Within r2SCAN, YCo (Pm-3m) is found to have a magnetic moment per atom of 0.00 μB per atom. Measurements on YCo (amorphous) find a saturation moment per atom of 0.3 μB (film, 4.2 K). Mg10Zn10Ge2Si18AsN39 (P1) was studied in r2SCAN, where its magnetic moment per atom equals 0.00 μB per atom. MgGe3O7 (P-1) was studied in r2SCAN, where its magnetic moment per atom equals 0.00 μB per atom. Within HSE06, Ca4Sb6O13 (Amm2) is found to have a magnetic moment per atom of 0.00 μB per atom. Pt8Al (C2/m) was studied in r2SCAN, where its magnetic moment per atom equals 0.00 μB per atom. Au7Hg (P-6m2) was studied in r2SCAN, where its magnetic moment per atom equals 0.00 μB per atom. Within r2SCAN, Zr2AgH3 (P4/nmm) is found to have a magnetic moment per atom of 0.00 μB per atom. Within r2SCAN+rVV10, IrPtB (Pnma) is found to have a magnetic moment per atom of 0.00 μB per atom. Li5Ga2C12 (P-3m1) was studied in r2SCAN+rVV10, where its magnetic moment per atom equals 0.00 μB per atom. SrFe2Ge2 (C2/m) was studied in r2SCAN, where its magnetic moment per atom equals 0.00 μB per atom. Within r2SCAN, LiHf2S3 (Fddd) is found to have a magnetic moment per atom of 0.00 μB per atom. Within r2SCAN+rVV10, CsHf8Sb4Te8 (P-6m2) is found to have a magnetic moment per atom of 0.00 μB per atom.